DFT results

Q: What does LAK on r2SCAN geometries give for an O atom (bonded to 4 In; 2.83 Å from the defect) at an O vacancy (charge 0; the missing O was bonded to 3 In and 1 Ga; nearest metals Ga at 1.6 Å, In at 1.9 Å, In at 2.4 Å, In at 2.5 Å and In at 3.7 Å) in a-InGaO (In:Ga = 3:1) (remark: such values missed their lab check; a learned potential made the glass)?
A: The electric quadrupole coupling constant C_Q of the O-17 nucleus is -2.91 MHz.